Task: estimate the PBEsol result for LaPtIrP2 (space group I-4m2) (remark: without LO-TO splitting).
Answer: top zone-centre optical mode 319 cm^-1

Q: What does evGW@r2SCAN give for ScInSe2 (space group P63/mmc)?
A: The calculated band gap Eg is 0.6 eV.

Q: What does rVV10 give for Te4Sb3AsCl4 (space group Cm) (-3% biaxial strain parallel to (001), zero out-of-plane strain) (remark: without LO-TO splitting)?
A: The top zone-centre optical mode is 203 cm^-1.

Task: estimate the LDA result for BaMg2Pb3S6 (space group C2/m).
Answer: calculated minimum direct band gap 0.965 eV

Task: estimate the GAM result for SrPb4SeS4 (space group Imm2).
Answer: volume 29 Å³ per atom

Q: What does HISS give for ScHfZnCd (space group P4mm)?
A: The calculated band gap Eg is 0.0 eV.

Q: What does r2SCAN+SOC give for Ga7P3Bi3Sb (space group R3m)?
A: The N(E) within ~0.4 eV of EF is 0.090 states/eV per atom.

Task: estimate the Stillinger-Weber (force field) result for Zn2CdSe3 (space group Cmc21).
Answer: volume 24 Å³ per atom

Task: estimate the HSE06 result for AgPd2Sn (space group P4mm).
Answer: lowest zone-center optical phonon frequency (negative if imaginary) 76.61 cm^-1

Q: What does SevenNet-0 (machine-learned potential) give for Sc2GeSnO6 (space group R3)?
A: The lowest zone-center optical phonon frequency (negative if imaginary) is -47.11 cm^-1.

Task: estimate the r2SCAN+rVV10 result for LaSi2NbO8 (space group I-4).
Answer: ΔHf -3.1 eV/atom

Q: What does BEEF-vdW give for CaAu2AgZn2 (space group P-3m1) (ε_biax = -3% in the (0001) plane)?
A: The N(E) within ~0.2 eV of EF is 0.413 states/eV per atom, the E(ε) − E(0) is 14.49 meV per atom and the mean in-plane stress (negative in compression) is -3.879 GPa.

Q: What does BLYP+D3(BJ) give for Cd4Mg2Se5Te (space group Cm)?
A: The ΔHf is -0.8 eV/atom.

Q: What does r2SCAN+D3(BJ)-ATM give for Sc2In2Al3N7 (space group R3m)?
A: The hole eff. mass (directional harmonic avg.) is 0.646 m0.

Q: What does HSE06 give for Al2In2PAsSb2 (space group Cm) (-1.5% uniaxial strain along [100])?
A: The distance from indium to the furthest atom in its first coordination sphere is 2.795 Å and the average transverse strain is 0.358 %.

Task: estimate the PBEsol result for CaIn2O4 (space group Fd-3m).
Answer: static k value 10